{"formula": "bare (001) surface of C54-TiSi₂", "case": "surface Ti atom (bonded to 8 Si, and to C of the adsorbate; level with the adsorbate-free surface's top heavy atom) beside reacted SiMe3Cl (split into C3H9Si (on Si and Ti) and Cl (on Ti)), adsorption density 0.64 nm⁻²", "xc": "r²SCAN+rVV10", "remark": "the thin slab distorts; the surface is metastable, as it has a lower form; other products may be lower", "distance from Ti to its nearest bonded Si neighbour [Å]": 2.58, "distance from Ti to its farthest bonded Si neighbor [Å]": 2.96, "Ti–C(ads) bond length [Å]": 2.65}